Computed values

1. TaSe₂, isolated sheet, bilayer, 180° twist, Se on top of Ta: PBE+D3(BJ) unit cell dimension a 3.431 Å, mean NN distance 2.598 Å, out-of-plane distance between the outermost atoms 9.732 Å, vertical separation of the two layer centers 6.363 Å
2. GeBiSbSe₄, isolated sheet: LDA (remark: doubtful) IP 5.09 eV
3. Zn₂PBr, isolated sheet, bilayer, 180° twist, Br on top of Zn: PBE+D3(BJ) unit cell dimension a 3.980 Å, mean NN distance 2.363 Å, out-of-plane distance between the outermost atoms 10.45 Å, vertical separation of the two layer centers 6.820 Å
4. BaAl₂PbSi in P3m1: PBE+D3(BJ) calculated band gap Eg 0.00 eV
5. In2MgZnSi2N6 in P1, 1 + 1 superlattice: PET-OMat-S+D3(BJ) (machine-learned potential) formation energy -0.75 eV atom⁻¹
6. AgLi₂Bi in Fm3̄m: LDA (remark: doubtful: the cell's symmetry or starting geometry may have kept it from a lower structure) DOS near EF (about ±0.4 eV) 0.273 states/eV per atom
7. zinc-blende SiGe in F-43m, 1 + 1 superlattice: PBEsol ρ 3.940 g cm⁻³, mean NN distance 2.398 Å, unit cell dimension a 5.537 Å, average distance between Si and its 4 nearest neighbours 2.398 Å, average distance between Ge and its 4 nearest neighbours 2.398 Å
8. Zn2SeTe in P3m1: PBE formation energy -0.56 eV atom⁻¹
9. cubic CsPbCl₃: PBE+D3(BJ) calculated band gap Eg 1.94 eV
10. MgCl₂, isolated sheet, bilayer, one layer rotated by 180°, Cl directly above Cl: PBE+D3(BJ) CBM depth below vacuum 2.30 eV
11. GeC, isolated sheet, parallel bilayer, C-on-Ge stacking: HSE06 (remark: doubtful) IP 5.00 eV
12. Sb₃AlAs₂P₂ in Pm, superlattice period 2 + 2: PBE average distance between As and its 3 nearest neighbours 2.688 Å, average distance between P and its 3 nearest neighbours 2.597 Å
13. HfTiCN in P-6m2, 4 + 4 superlattice: LDA mean atomic volume 10.5 Å3/atom
14. Pb2HfZrO6 in P4mm, 1 + 1 superlattice: SCAN calculated band gap Eg 2.49 eV
15. Mn₂CoNiSi₂ in P6̄m2, superlattice period 1 + 1: r2SCAN DOS near EF (about ±0.4 eV) 0.611 states/eV per atom, DOS spin polarization near EF -21.16 %, largest local magnetic moment (spin contribution) 2.816 μ_B
16. cubic BaZrO3 in Pm-3m: PBEsol (remark: doubtful) harmonic mean of the directional hole effective masses 1.275 m_e